Simulation summary

compound; space group; method; shortest distance from Ag to its first shell of neighbours [Å]; longest distance from Ag to its first shell of neighbours [Å]
monoclinic Na3Ag2AuF6; C2/m; r²SCAN; 2.074; 2.074